* interstitial H atom near the interface of a HfSiO4 layer on Si(001), 3.7 Å into the Si from interface 1, the upper (001) face of Si against HfSiO4, bonded to 2 Si at charge +1, bonded to 1 Si at charge -1: TASK (remark: one site in one model; one charge is only metastable; its depth differs with its charge; the same calculation in HSE06 missed its lab check) defect level (0/-1) above EV of silicon -0.20 eV